First-principles data

When Rb3Ba2W2O8(AsO4) (P21/m) is calculated with r2SCAN0, of the electrons alone, at long wavelengths, the n is 1.573 and the birefringence magnitude is 0.019.